Q: What does HSE06 hybrid DFT give for near-interface oxygen vacancy in a-Al2O3/a-SiO2 (z = 0.5 Å into a-SiO2 (z = 0 at interface 1), bonding neighbors: 1 Al, 1 Si) (remark: one site in one model; shallow levels aren't counted)?
A: The thermodynamically stable charge state with E_F at the valence band maximum of amorphous Al2O3 is 2 e and the thermodynamically stable charge state for E_F at the a-Al2O3 CBM is 0.00 e.